We ran r2SCAN meta-GGA on Ag3TcBr2Cl6 [C2/m] and found that its mean combined spin moment of each Tc atom and the polarization it induces is 2.02 μB.
We ran r²SCAN+U+rVV10 on Tl2VBr5 [Cmcm] and found that its mean combined spin moment of each V atom and the polarization it induces is 2 μB.
When Hf4Mn2In5 [P2/m] is calculated with r2SCAN meta-GGA, the mean combined spin moment of each Mn atom and the polarization it induces is 2.23 μB.
When CuFe2(AsO4)2(OH)2 [P-1] is calculated with r²SCAN+U, the mean combined spin moment of each Cu atom and the polarization it induces is 1 μB and the mean combined spin moment of each Fe atom and the polarization it induces is 5 μB.
When Ca2MoO4F [C2/m] is calculated with r²SCAN+U, the mean combined spin moment of each Mo atom and the polarization it induces is 1 μB.
When AlCrO4 [Cmmm] is calculated with r2SCAN meta-GGA, the mean combined spin moment of each Cr atom and the polarization it induces is 1 μB.
We ran r2SCAN meta-GGA on MnCr2VO6 [P1] and found that its mean combined spin moment of each Mn atom and the polarization it induces is 4.6 μB and its mean combined spin moment of each V atom and the polarization it induces is 1.13 μB.
When HfFeAs [Pnma] is calculated with r2SCAN meta-GGA, the mean combined spin moment of each Fe atom and the polarization it induces is 2.23 μB.
We ran r2SCAN meta-GGA on RhAs2O6 [C2/m] and found that its mean combined spin moment of each Rh atom and the polarization it induces is 1 μB.
When Co3Ge [P63/mmc] is calculated with r2SCAN meta-GGA, the mean combined spin moment of each Co atom and the polarization it induces is 1.45 μB.
We ran r2SCAN meta-GGA on TiNbGe [P4/nmm] and found that its mean combined spin moment of each Ti atom and the polarization it induces is 0.49 μB.
We ran r²SCAN+U on CuSnTeO6 [C2/c] and found that its mean combined spin moment of each Cu atom and the polarization it induces is 1 μB.
We ran r²SCAN+U on Ca2CoSbO6 [P21/c] and found that its mean combined spin moment of each Co atom and the polarization it induces is 4 μB.
We ran r2SCAN meta-GGA on Gd3InO6 [R-3] and found that its mean combined spin moment of each Gd atom and the polarization it induces is 7 μB.
We ran r²SCAN+U on Rb3NiO3 [Cmcm] (remark: Some of its fitted couplings may be false, so none of these values can be relied on) and found that its mean combined spin moment of each Ni atom and the polarization it induces is 3 μB.
When SrFe3(CO3)4 [R3] is calculated with r²SCAN+U, the mean combined spin moment of each Fe atom and the polarization it induces is 4 μB.
When CoRhSb2 [Pmma] is calculated with r2SCAN meta-GGA (remark: With all its spins parallel, the crystal lies 22 meV per spin above this order in r2SCAN, which is far less than in the model. So its spins don't follow the model, and none of these values can be relied on), the mean combined spin moment of each Co atom and the polarization it induces is 0.77 μB.
When Zn2VO4 [P4122] is calculated with r²SCAN+U, the mean combined spin moment of each V atom and the polarization it induces is 1 μB.
When ZnCoF5 [C2/c] is calculated with r²SCAN+U, the mean combined spin moment of each Co atom and the polarization it induces is 4 μB.
When CaCoFeF6 [P42nm] is calculated with r²SCAN+U, the mean combined spin moment of each Co atom and the polarization it induces is 3 μB and the mean combined spin moment of each Fe atom and the polarization it induces is 4 μB.
When C6H12MnN8O4 [P-1] is calculated with r²SCAN+rVV10, the mean combined spin moment of each Mn atom and the polarization it induces is 5 μB.
We ran r²SCAN+U+rVV10 on MoI3 [P63/mcm] and found that its mean combined spin moment of each Mo atom and the polarization it induces is 3 μB.
When NiIn2TiO6 [R3] is calculated with r²SCAN+U, the mean combined spin moment of each Ni atom and the polarization it induces is 2 μB.
When Ca2CuRuO6 [C2] is calculated with r2SCAN meta-GGA, the mean combined spin moment of each Cu atom and the polarization it induces is 1.5 μB and the mean combined spin moment of each Ru atom and the polarization it induces is 2.48 μB.
When Sr3AlV2O9 [P-3m1] is calculated with r2SCAN meta-GGA, the mean combined spin moment of each V atom and the polarization it induces is 0.50 μB.
We ran r2SCAN meta-GGA on VCrMn2 [Fm-3m] (remark: may be wrong, to judge by measurements) and found that its mean combined spin moment of each V atom and the polarization it induces is 2.47 μB, its mean combined spin moment of each Cr atom and the polarization it induces is 3.26 μB and its mean combined spin moment of each Mn atom and the polarization it induces is 3.36 μB.
We ran r²SCAN+U on Cs2InCrF6 [Fm-3m] and found that its mean combined spin moment of each Cr atom and the polarization it induces is 3 μB.
When SrCrN2 [P21/c] is calculated with r2SCAN meta-GGA, the mean combined spin moment of each Cr atom and the polarization it induces is 1.26 μB.
We ran r2SCAN meta-GGA on Gd2NF3 [Ibam] and found that its mean combined spin moment of each Gd atom and the polarization it induces is 7 μB.
When wolframite-type nickel(II) molybdate [P2/c] is calculated with r²SCAN+U, the mean combined spin moment of each Ni atom and the polarization it induces is 2 μB.
When KGd(SeO4)2 [P-3m1] is calculated with r2SCAN meta-GGA, the mean combined spin moment of each Gd atom and the polarization it induces is 7 μB.
When NiRh2Ir [C2/m] is calculated with r2SCAN meta-GGA, the mean combined spin moment of each Ni atom and the polarization it induces is 0.85 μB.